First-principles data

Co1 Cs1 Cu1 S2 (space group I4̄m2) was studied in PBEsol, where its electronic DOS in a window of about ±0.2 eV centered on the Fermi energy equals 0.813 states/eV per atom, its spin polarisation near the Fermi level equals -50.92 % and its largest single-site spin moment (m_max) equals 1.831 μB.

Within GAM, Ba2 Co1 Ni1 Sb2 (space group P6̄m2) is found to have an electronic DOS in a window of about ±0.2 eV centered on the Fermi energy of 1.170 states/eV per atom, a spin polarisation near the Fermi level of -70.20 % and a largest single-site spin moment (m_max) of 1.723 μB.

Within PBEsol+SOC, Np1 Te1 (space group Pm3̄m) is found to have an electronic DOS in a window of about ±0.2 eV centered on the Fermi energy of 2.517 states/eV per atom, a largest single-site spin moment (m_max) of 3.895 μB and a maximum absolute m_orb over all atomic sites of 3.302 μB.

Within v2-sregTM, Ca1 Ga1 Pb1 Pt2 (space group P4/nmm) (under biaxial strain of -0.8% in the (001) plane) is found to have an electronic DOS in a window of about ±0.2 eV centered on the Fermi energy of 0.484 states/eV per atom.

YIr2Si2 (space group P4/nmm) (-2.4% uniaxial strain along [001]) was studied in vdW-DF-C09, where its electronic DOS in a window of about ±0.2 eV centered on the Fermi energy equals 0.479 states/eV per atom.

Bi2 Ga1 Sr1 (space group P4/mmm) was studied in LDA, where its electronic DOS in a window of about ±0.2 eV centered on the Fermi energy equals 0.344 states/eV per atom and its mean Fermi velocity ⟨vF⟩ equals 8.705 10⁵ m/s.

Within r²SCAN-L, ordered Y₂S₀.₅Te₂.₅ (space group C2/m) is found to have an electronic DOS in a window of about ±0.2 eV centered on the Fermi energy of 0.164 states/eV per atom.

Nb1 S6 Ti1 V1 (space group Cm) ([010] axis strained by -2.25%, remaining dimensions unchanged) was studied in LDA, where its electronic DOS in a window of about ±0.2 eV centered on the Fermi energy equals 0.884 states/eV per atom and its largest single-site spin moment (m_max) equals 0.001 μB.

Within WC, UFeS3 (space group Cmcm) is found to have an electronic DOS in a window of about ±0.2 eV centered on the Fermi energy of 1.270 states/eV per atom, a spin polarisation near the Fermi level of 89.73 % and a largest single-site spin moment (m_max) of 1.713 μB.

Ag1 Al3 Pr1 (space group I4mm) (under biaxial strain of +1.5% in the (100) plane) was studied in PBEsol+U, where its electronic DOS in a window of about ±0.2 eV centered on the Fermi energy equals 0.244 states/eV per atom, its spin polarisation near the Fermi level equals -5.01 % and its largest single-site spin moment (m_max) equals 1.928 μB.

Within WC, Ag2SrO2 (space group P-3m1) (on the lattice of Na2SrO2) is found to have an electronic DOS in a window of about ±0.2 eV centered on the Fermi energy of 0.368 states/eV per atom.

Al2 Ga1 Lu1 O6 (space group P4/mmm) was studied in HSE06, where its electronic DOS in a window of about ±0.2 eV centered on the Fermi energy equals 0.091 states/eV per atom.

Ge2 Ni3 Ru1 Si2 (space group Amm2) was studied in SG4, where its electronic DOS in a window of about ±0.2 eV centered on the Fermi energy equals 0.209 states/eV per atom.

Within MGGAC, Cu1 In1 Ni1 Zr1 (space group F4̄3m) is found to have an electronic DOS in a window of about ±0.2 eV centered on the Fermi energy of 0.404 states/eV per atom and a mean Fermi velocity ⟨vF⟩ of 4.044 10⁵ m/s.

Within PBEsol, Hf1 Si1 Ti1 (space group P4/nmm) is found to have an electronic DOS in a window of about ±0.2 eV centered on the Fermi energy of 0.798 states/eV per atom.

CuNbS3 (space group P21/m) was studied in r²SCAN+rVV10, where its electronic DOS in a window of about ±0.2 eV centered on the Fermi energy equals 0.136 states/eV per atom.